Simulation summary

RPBE//r2SCAN+rVV10 run on α-cristobalite SiO2(101) at a single-silanol coverage of 4.9 groups/nm², etch step (*O)Si(OH)3 + HCOOH(g) → *OH + Si(OCHO)(OH)3(g) (HCOOH breaking the last Si-O back bond; once the site has reacted with 2 H2O), 1.63 nm² cell (remark: r2SCAN+rVV10 missed its lab check on barriers) finished: activation barrier relative to the adsorbed reactants = 2.38 eV, ΔE‡ measured from the separated reactants = 2.03 eV, reverse activation energy relative to the adsorbed products = 2.17 eV, effective barrier (largest energy rise from an earlier to a later state along the pathway, including desorption) = 2.38 eV